crystal & symmetry & case & method & remark & result \\
\hline
O-vacancy defect in an a-Ga-Zn-O film composition of Ga:Zn = 2:1 (atomic) & - & 168-atom cell, configuration 2 & HSE06 + transition-state theory with r2SCAN prefactors & a learned potential made the glass; not checked against measurements & common logarithm of the defect's diffusion coefficient in cm² s⁻¹, charge state +2, 100 °C -22.1; common logarithm of the defect's diffusion coefficient in cm² s⁻¹, charge state +2, 200 °C -17.5; common logarithm of the defect's diffusion coefficient in cm² s⁻¹, charge state +2, 300 °C -14.4; common logarithm of the defect's diffusion coefficient in cm² s⁻¹, charge state +2, 400 °C -12.2 \\
Si(111) with a single hydrogen atom chemisorbed on each first-layer silicon atom & - & etch step (*Si)3Si• + F2(g) → (*Si)3SiF + F(g) (the dangling bond taking F from F2), in-plane cell area of 1.15 nm² & HSE06-D3(BJ)//r2SCAN+rVV10 & this method missed its lab check on barriers; no saddle was found; other bonds change too; semilocal DFT tends to lower or remove radicals' barriers & overall energy barrier (largest increase from any state to a subsequent one, including desorption) 3.06 eV \\
bare Rh(111) & - & C atom (in C4H13NSi2; bonded to 3 H and Si; one of 4 alike) of reacted SiMe3(NHSiMe3) (split into C4H13NSi2 (on Rh) and 2 × CH3 (on Rh)), coverage 1.01 per nm² & r2SCAN on r2SCAN+rVV10 geometries & other products may be lower; the hole is probably overscreened in this small cell & Bader atomic charge q(C) in the core-hole final state, hole charge counted -1.44 e; adsorbate Bader electron gain in the core-hole state (overstates charge transfer) 0.54 \\
aqueous oxidation of the Si-Si bond of Si(SiH3)(PH2)(OH)-SiH3 (a cluster model of silicon with phosphorus) by peracetic acid & - & 3 additional explicit water molecules, 1 M etchant, stepwise oxidation & ωB97M-V/C-PCM//B3LYP-D4 & this method missed its lab check; the change with temperature is unreliable & log10(k_Eyring/s⁻¹) per bond at 80 °C with 1 mol/L etchant -3.2 \\
aqueous cleavage of the Si-Br bond of Si(SiH3)3-Br (a cluster model of silicon after a halogen's etch) by water (helped by F⁻) & - & explicit solvation by 3 further H2O, 1 mol dm⁻³ etchant, by an associative mechanism & ωB97M-V/SMD//B3LYP-D4 & this method missed its lab check; rough, as its top isn't a saddle & gas-phase electronic contribution to ΔG‡ at 25 °C -51.9 kJ mol⁻¹; contribution of implicit solvation to the free energy of activation at 25 °C 19.4 kJ mol⁻¹; zero-point correction to the Gibbs free energy barrier at 25 °C 8.2 kJ mol⁻¹; thermal enthalpy term in the activation free energy at 25 °C 2.4 kJ mol⁻¹; contribution of the entropy of activation to ΔG‡ at 25 °C (−TΔS‡) 49.5 kJ mol⁻¹ \\
IrAl & Pm-3m & free-standing 0.43 nm thick (111) film, 5 atomic layers, both faces Al-terminated & r2SCAN & this method missed its lab check on elements' work functions & WF 4.69 eV \\
polar orthorhombic (Pca21) Hf0.5Zr0.5O2 with La on 6.25% of the cation sites and Ta on 6.25% of the cation sites & - & stress-free, one quasi-random Hf14Zr14La2Ta2O64 cell, single domain, axis 1 the long one and 3 along the polarization as counted from fluorite & r2SCAN+rVV10 & not checked against measurements & elastic modulus C11 356 GPa; elastic modulus C22 388 GPa; elastic modulus C33 366 GPa; elastic modulus C23 130 GPa; elastic modulus C13 109 GPa; elastic modulus C12 144 GPa \\
bare Mo(110) versus hydroxylated monoclinic ZrO2(-111), with 4.5 bridging OH per nm² & - & initial uptake of MoOCl4 with no inhibitor, precursor at 10 Pa & transition-state theory on r2SCAN+rVV10 (no better than guessing on published processes) & this method missed its lab check on sticking probabilities; first steps on ideal surfaces, not a film's selectivity; this approach missed its lab check on selectivity; uptake on Mo(110) may be too high & log10 of the Mo(110)/ZrO2 uptake rate ratio at 250 °C 0.0; log10 of the Mo(110)/ZrO2 uptake rate ratio at 400 °C 0.0; log10 of the Mo(110)/ZrO2 uptake rate ratio at 550 °C 0.0 \\
the product complex of the gas-phase protolysis Al(N(CH3)2)3 + CH3OH → Al(N(CH3)2)2(CH3O) + HN(CH3)2 & - & singlet & r2SCAN-D4//ωB97X-D3(BJ) & not checked against measurements & enthalpy relative to the separated reactants at 298 K -170.6 kJ mol⁻¹ \\
the gas-phase reaction InEt3 + H2S → InEt2(SH) + C2H6 & - & - & transition-state theory on ωB97M(2)//PBE0-D3(BJ) & not checked against measurements; the barrier from the reactants' complex may be much higher & lg(k′/s⁻¹) at 200 °C and 100 Pa coreactant partial pressure, pseudo-first-order -2.0; lg(k′/s⁻¹) at 300 °C and 100 Pa coreactant partial pressure, pseudo-first-order -1.3; lg(k′/s⁻¹) at 400 °C and 100 Pa coreactant partial pressure, pseudo-first-order -0.8 \\
Si3N4 (amorphous) & - & reaction Si-N + H2S → Si-SH + H-N of one molecule with one Si-N bond, mean value for 3 representative bonds & PBE0-D3(BJ) on r2SCAN+rVV10 geometries & barely checked against measurements; a learned potential made the glass; probably about 0.2 eV too low, to judge by coupled cluster on molecules; many such bonds gave no path; at some sites the attacked bond doesn't fully break; at some sites the search may have missed a lower form; at some sites a higher saddle may lie on the way; at some sites it includes the molecule's move from another atom, where it may react more easily & barrier height from the molecule's lowest-energy configuration adjacent to the bond 0.89 eV \\
C at the Σ9 (114)[1-10] symmetric tilt grain boundary in bcc W & - & one solute atom per 0.85 nm² & PBEsol & only its sign in r2SCAN was checked against measurements & effect of solute on work of separation, per solute atom, Rice-Wang (positive = cohesion-enhancing, negative = embrittling), ground-state solute site on either fracture surface 0.14 eV \\
Mo_S in freestanding 1L MoS2 (2H phase, biaxial strain ε = +4%) & - & - & rev-vdW-DF2 & not checked against measurements & formation energy in the neutral charge state (chemical potentials from bcc Mo and α-S) 5.07 eV; defect formation energy in the neutral charge state, Mo-rich limit 3.80 eV; defect formation energy in the neutral charge state, S-rich limit 7.61 eV \\
α-cristobalite SiO2(101) with 4.9 single Si-OH groups per nm² & - & reaction O-HfI3* + H2O → O-HfI2(OH)* + HI (co-reactant's ligand exchange; following O-H* + HfI4 → O-HfI3* + HI; the grafted Hf is bonded to one O and one OH of the surface), surface supercell of 1.63 nm² & transition-state theory on RPBE//r2SCAN+rVV10 & r2SCAN+rVV10 missed its lab check on barriers; the products lie above the transition state & log10 of the rate constant in s⁻¹ from the adsorbed state at 400 °C 7.2 \\
Cd-doped tetragonal (P42/nmc) HfO2 with Cd on 3.12% of cation sites and compensating vacancies on 1.56% of O sites & - & relaxed lattice parameters and positions (zero stress), one Hf31CdO63 SQS, no configurational averaging & r2SCAN+rVV10 & - & average Bader charge of Cd 1.35 e; average Bader charge of Hf 2.74 e; average Bader charge of O -1.37 e \\
beta-gallium oxide & - & Mg_{Ga}, charge +1, spin 1, on the Ga site with 6 O at a mean 2.00 Å, about C1 symmetry, nucleus: Ga with 4 O at 1.81 to 1.90 Å, 3.34 Å from the atom with the most spin & HSE06 & the isotropic part lacks core polarization & ⁶⁹Ga principal hyperfine coupling constant (smallest in magnitude) -28.7 MHz; intermediate-magnitude principal value of the ⁶⁹Ga hyperfine tensor -29.1 MHz; largest-magnitude principal value of the ⁶⁹Ga hyperfine tensor -30.4 MHz \\
splitting of Al(CH3)3* into Al(CH3)2* and CH3* on the aluminum-terminated (001) face of theta-CuAl2 after preadsorption of 21.9 copper atoms per square nanometer & - & A = 1.46 nm² & optB88-vdW//rev-vdW-DF2 & the same calculation in rev-vdW-DF2 missed its lab check on clean surfaces' barriers; the surface itself rearranges; the layer rearranges into a lower form than its reference; an adsorbed state may be short-lived; the layer has a lower arrangement that the search missed; the barrier may be too high, as the path starts above the reactants' lowest state; counts from the reactant's rearranged layer; the top may be too high, as its layer is in a higher form than the reactant's; the layer is metastable; the top lies below the separated reactants or products & energy barrier for the surface reaction from the adsorbed initial state 0.60 eV \\
gas-phase dissociative electron attachment e⁻ + GaH2(NMe2) → GaH(NMe2)⁻ + H & - & - & B2GP-PLYP-D3(BJ)//ωB97X-D3(BJ) & not checked against measurements & 0 K thermochemical threshold energy 2.18 eV \\
reduced-density amorphous InGaZnO4 (ρ = 4.75 g cm⁻³) & - & O vacancy holding one H (charge 0; as H on metal; the missing O was bonded to 1 Ga and 3 Zn; nearest metals Ga at 1.6 Å, Zn at 1.8 Å, Zn at 2.2 Å, Zn at 3.7 Å and Zn at 3.8 Å) & LAK on r2SCAN geometries & not checked against measurements; a learned potential made the glass; this form is never the stable one in HSE06 & second-moment width √M2 of the full In, Ga and H ESR hyperfine envelope 72.3 mT; overall ESR hyperfine broadening from In, Ga and H nuclei (standard deviation σ, single dominant nucleus excluded) 24.3 mT; normalized participation ratio of the spin density (~170-atom cell) 0.040 \\
one Zn adatom on free-standing 1L 1H-MoS2 with one substitutional Nb (Nb_Mo) & - & adatom at its binding site & r2SCAN+rVV10 & - & Bader charge on the Zn atom 0.61 e; local magnetic moment on the Zn atom from Hirshfeld partitioning 0.65 Bohr magnetons; total spin moment M_tot 1 Bohr magnetons; shortest Zn–S interatomic distance 2.44 Å; shortest Zn–Nb interatomic distance 3.11 Å \\
AsH3 adsorbed on Ru(0001), with a quarter layer of O in hcp hollows (2×2) & - & coverage 0.99 per nm², intact & rev-vdW-DF2 & at best metastable, as a reacted form is lower in r2SCAN+rVV10 & shortest interfacial As-Ru bond, adsorbate As to substrate Ru 2.46 Å \\
gas-phase reaction Cd(OEt)2 → Cd(OEt) + OEt & - & - & a collision-limit estimate on PBE0-D3(BJ) & not checked against measurements & upper-limit estimate of log10(k∞ / s⁻¹) at T = 200 °C -8.5; upper-limit estimate of log10(k∞ / s⁻¹) at T = 300 °C -3.4; upper-limit estimate of log10(k∞ / s⁻¹) at T = 400 °C 0.1 \\
Mg/F co-substituted anatase TiO2 with 1 Mg on the Ti sublattice and 2 F on the O sublattice per 8 f.u. & - & stress-free Cm phase, most stable arrangement tested, ideal anatase frame with a ≤ b & r2SCAN+rVV10 & this method missed its lab check & wavenumber of the soft transverse optical phonon polarised along a 148 cm^-1; b-axis soft-mode frequency 259 cm^-1; soft-mode frequency along the c axis 307 cm^-1; fraction of the a-axis ionic permittivity due to the soft mode 0.23; soft-mode fraction of the ionic dielectric constant along b 0.42; ratio of the soft-mode dielectric strength to the ionic permittivity along c 0.20 \\
zincblende boron phosphide & - & Zr_{B} & DD-RSH-CAM & - & nearest-neighbor Zr-P distance (charge state +1) 2.30 Å; off-center distance of the Zr dopant, charge state +1 0.90 Å; nearest-neighbor Zr-P distance (charge state 0) 2.34 Å; off-center distance of the Zr dopant, charge state 0 0.88 Å \\